formula & case & method & remark & result \\
\hline
an isolated pair of neutral Mn and Ni atoms & lowest electronic state found, positive if the Ni end is positive & scalar-relativistic r²SCAN & - & permanent dipole moment (PDM) at R = 1.2 Å -2.26 D; permanent dipole moment (PDM) at R = 1.3 Å -0.70 D; permanent dipole moment (PDM) at R = 1.4 Å -0.82 D; permanent dipole moment (PDM) at R = 1.5 Å -0.88 D; permanent dipole moment (PDM) at R = 1.6 Å -0.86 D; permanent dipole moment (PDM) at R = 1.8 Å -0.86 D \\
adsorbate-free Si(001)-(2×1) & reaction Si2H6(g) → Si2H5* + H* (dissociative adsorption) at facing atoms of two dimer rows (bare Si and bare Si), surface cell area 2.36 nm² & r²SCAN+rVV10 & the saddle may be that of another motion & zero-point correction to Ea from the adsorbed state 0.00 eV; zero-point energy correction to the transition-state energy relative to the separated reactants 0.03 eV \\
Si(SiH3)2(OH)-SiH3 + OH⁻ + N(CH3)4⁺ (aqueous Si–Si cleavage, Si cluster model) & 3 more waters included explicitly, 1 mol dm⁻³ etchant with its components already associated, proceeds associatively & LC-ωPBE-D3(BJ)/SMD//B3LYP-D4 & this method missed its lab check & activation free energy at 25 °C (largest rise from the reactants or any earlier minimum) 53.3 kJ mol⁻¹; log10 of the Eyring rate constant per bond (s⁻¹) at 25 °C and 1 M preassociated etchant 3.5 \\
Ag on Ti's site in amorphous TiSi & mean over sites & PBEsol on r²SCAN geometries & not checked against measurements; a learned potential made the glass; only 2 sites gave a value; sites were chosen for an easy hop of the host's atom & barrier to jump into a neighbouring Ti vacancy 0.31 eV \\